Formula; Space group; System; Functional; Result
Au₂Cs₅IO; Immm, #71; 197Au Mössbauer resonance; r²SCAN+rVV10; "electric quadrupole splitting at the gold nucleus 0.18 mm/s; principal component of the electric field gradient at the gold site 1.72 ×10²¹ V/m²; EFG asymmetry (Au) 0.17"
Ge₂IrLaNi; I-4m2, #119; 193Ir Mössbauer resonance; r²SCAN; "electric quadrupole splitting at the iridium nucleus -2.11 mm/s; principal component of the electric field gradient at the iridium site -13.7 ×10²¹ V/m²; EFG asymmetry (Ir) 0.00"
Y5IrTe4; I4/mmm; 193Ir Mössbauer spectrum; r²SCAN+rVV10; "electric quadrupole splitting at the iridium nucleus 10.10 mm/s; principal component of the electric field gradient at the iridium site 65.5 ×10²¹ V/m²; EFG asymmetry (Ir) 0.00"
AuGaSe₂; I-42m, #121; 197Au Mössbauer resonance; r²SCAN+rVV10; "electric quadrupole splitting at the gold nucleus -5.60 mm/s; principal component of the electric field gradient at the gold site -50.3 ×10²¹ V/m²; EFG asymmetry (Au) 0.55"
Au₂SiTe₄; I-42m, #121; 197Au Mössbauer resonance; r²SCAN+rVV10; "electric quadrupole splitting at the gold nucleus -0.75 mm/s; principal component of the electric field gradient at the gold site -7.08 ×10²¹ V/m²; EFG asymmetry (Au) 0.00"
AuBaBi₂Ir; P2₁/m, #11; 193Ir Mössbauer resonance; r²SCAN+rVV10; "electric quadrupole splitting at the iridium nucleus -0.98 mm/s; principal component of the electric field gradient at the iridium site -6.27 ×10²¹ V/m²; EFG asymmetry (Ir) 0.26"
AuLa₄Rh₂; I-42d, #122; 197Au Mössbauer resonance; r²SCAN; "electric quadrupole splitting at the gold nucleus -2.18 mm/s; principal component of the electric field gradient at the gold site -20.6 ×10²¹ V/m²; EFG asymmetry (Au) 0.00"
AuCuTe₂; I-42d, #122; 197Au Mössbauer resonance; r²SCAN+rVV10; "electric quadrupole splitting at the gold nucleus 0.50 mm/s; principal component of the electric field gradient at the gold site 4.74 ×10²¹ V/m²; EFG asymmetry (Au) 0.00"
AuGa₂Pd₆; Fmmm, #69; 197Au Mössbauer resonance; r²SCAN; "electric quadrupole splitting at the gold nucleus -0.58 mm/s; principal component of the electric field gradient at the gold site -5.45 ×10²¹ V/m²; EFG asymmetry (Au) 0.24"
CaGaIr; Pnma, #62; 193Ir Mössbauer resonance; r²SCAN; "electric quadrupole splitting at the iridium nucleus 1.86 mm/s; principal component of the electric field gradient at the iridium site 11.4 ×10²¹ V/m²; EFG asymmetry (Ir) 0.62"
CuIrSn₂; P-3m1, #164; 193Ir Mössbauer resonance; r²SCAN; "electric quadrupole splitting at the iridium nucleus -2.58 mm/s; principal component of the electric field gradient at the iridium site -16.8 ×10²¹ V/m²; EFG asymmetry (Ir) 0.00"
Ti2Co2Au; P4/mbm; 197Au Mössbauer spectrum; r²SCAN; "electric quadrupole splitting at the gold nucleus 3.08 mm/s; principal component of the electric field gradient at the gold site 29.0 ×10²¹ V/m²; EFG asymmetry (Au) 0.00"